According to rev-vdW-DF2//r2SCAN+rVV10, the reaction H* + H* → H2(g) (recombinative desorption) at two neighbouring top atoms (Al-H and Ga-H) on GaN(0001) with adsorbed H (H on three top atoms in four, 1.05 nm² cell) (remark: not checked against measurements) has an E_rxn to fully separated products of 1.98 eV, a ΔE(ads. products), pre-desorption reaction energy of 1.75 eV and an E_des (product) of 0.22 eV. According to RPBE//rev-vdW-DF2, the reaction cyclo[C(CH2CH3)CH2CHCHCHCH]* → PhEt* + H* on Ru(10-15) (PhEt: ethylbenzene) (remark: not checked against measurements) has a ΔrE for separately adsorbed species of -0.41 eV. According to RPBE//rev-vdW-DF2, *SiHN(C(CH3)(NCH3))(CH3) → *Me-amd + *SiH on RuSi(110) (CsCl type, Ru/Si-term.) (Me-amd: N,N'-dimethylacetamidinate) (remark: not checked against measurements) has a ΔrE for separately adsorbed species of 0.45 eV. According to RPBE//r2SCAN+rVV10, the etch step (*Si)3SiH + Br2(g) → (*Si)2SiHBr + *SiBr (Br2 breaking the Si-Si back bond) on Si(111), with one H on each top Si atom (1.15 nm² cell) (remark: not checked against measurements; a ligand bridges two atoms, which the equation doesn't show; other bonds change too) has an energy of reaction, separated reactants to product of 0.92 eV. At the r2SCAN+rVV10//rev-vdW-DF2 level, the reaction SiH3* → SiH2* + H* on Si-terminated Mo5Si3(110) (remark: not checked against measurements) shows a ΔrE for separately adsorbed species of 0.00 eV. According to RPBE//r2SCAN+rVV10, the reaction phenol → C6H5O* + H* (by C-H scission) on clean Cu(111) (0.88 nm² cell) (remark: not checked against measurements) has a ΔE_rxn (separated reactants → adsorbed products) of 1.38 eV. At the r2SCAN+rVV10//rev-vdW-DF2 level, the decomposition of adsorbed Ta(N(CH3)2)(NH3) to adsorbed Ta(NH3) and N(CH3)2 on the nitrogen-terminated (10-11) surface of ε-TaN (remark: this method puts whole depositions too far uphill) shows a ΔrE for separately adsorbed species of 0.15 eV. According to RPBE//rev-vdW-DF2, dissociation of adsorbed cyclo[CH2CH2CH2CH2CH2CH2CHCH] into cyclo[CH2CH2CH2CHCH2CH2CHCH]* and H* on Rh(211) (remark: not checked against measurements) has a ΔrE for separately adsorbed species of 0.77 eV. At the optB88-vdW//r2SCAN+rVV10 level, the reaction MeSH → SMe* + H* (by S-H scission; MeSH = methanethiol) on clean Mo(110) (1.12 nm² cell) (remark: not checked against measurements) shows a ΔE_rxn (separated reactants → adsorbed products) of -3.11 eV. At the optB88-vdW//rev-vdW-DF2 level, the rearrangement of Ti(NH2)Br4* into Ti(HBr)(NH)Br3* on the N/Ti termination of TiN(100) (remark: this method puts whole depositions too far uphill) shows a ΔrE for separately adsorbed species of 1.23 eV. At the RPBE//rev-vdW-DF2 level, the reaction SiH3SiHSiH3* → SiH3SiH* + SiH3* on Si-terminated MnP-type RhSi(011) (axes b < a < c) (remark: not checked against measurements; an adsorbate has partly split) shows a ΔrE for separately adsorbed species of -0.54 eV. At the HSE06-D3(BJ)//r2SCAN+rVV10 level, the etch step HCl(g) → Cl (on 1 Zn) + H (on 1 O) (HCl splitting its H-Cl bond, starting over Zn and O) on bare WZ ZnO (10-10) surface (1.34 nm² cell) (remark: not checked against measurements) shows a relative energy of the product (separated reactants = 0) of -2.14 eV and an energy of the same dissociation (from the separated reactants to its lowest product found, which may be bonded otherwise than in the equation) of -2.23 eV. According to PBE0-D3(BJ) on r2SCAN+rVV10 geometries, the reaction C=C + HF → C(F)-CH of one molecule with one C=C bond in a-C:H (36 at.% H, C96H54) (at one 1.37 Å bond picked for a low product, with the attacked C bonded to 1 H and 2 C, and the double bond's other C to 3 C at angles of 108° and 127° to the bond) (remark: the same calculation in r2SCAN+rVV10 missed its lab check on reaction energies; the glass is a bond-switching model) has an energy change on reaction, starting from the free gas and the gas-free glass (negative when favoured) of -1.29 eV. According to r2SCAN+rVV10//rev-vdW-DF2, the reaction Pt(MeCp)(CH3)2* → Pt(MeCp)(CH3)* + CH3* on Pt(111) (remark: this method puts whole depositions too far uphill) has a ΔrE for separately adsorbed species of -0.35 eV. At the optB88-vdW//rev-vdW-DF2 level, the reaction Si3H8* → SiH3SiH2* + SiH3* on Si-terminated C54-TiSi2(111) precovered with 8.8 Si per nm² (1.36 nm² cell) (remark: not checked against measurements) shows a ΔrE for separately adsorbed species of -0.80 eV. According to RPBE//rev-vdW-DF2, the TaI5 + SiH3 → TaI4 + SiH3I reaction with all species adsorbed on Si-terminated TaSi2(10-12) (remark: this method puts whole depositions too far uphill) has a ΔrE for separately adsorbed species of -0.11 eV.